hybrid DFT (HSE06) run on GaN, Au interstitial, charge +2, spin 1/2, about Cs symmetry, nucleus: Ga with 4 N at 1.88 to 2.22 Å, 1 Au at 2.33 Å and 3 Ga at 2.57 to 2.73 Å, part of the defect, 3.54 Å from the atom with the most spin finished: nuclear quadrupole coupling constant (NQCC) of gallium-69 = -50.8 MHz, asymmetry parameter of the electric-field-gradient (EFG) tensor = 0.42, N↑ − N↓ in the atom's Voronoi cell = -0.002 electrons, p-orbital spin population in the atom's PAW sphere = -0.002 electrons, d-orbital spin population in the atom's PAW sphere = 0.002 electrons
r2SCAN on HSE06 geometries run on β-Ga2O3 (C2/m), Re on Ga's site, charge +2, spin 1, on the Ga site with 6 O at a mean 2.00 Å, about C1 symmetry, nucleus: Ga with 6 O at 1.90 to 2.12 Å, 3.13 Å from the atom with the most spin finished: nuclear quadrupole coupling constant (NQCC) of gallium-69 = 16.8 MHz, N↑ − N↓ in the atom's Voronoi cell = 0.015 electrons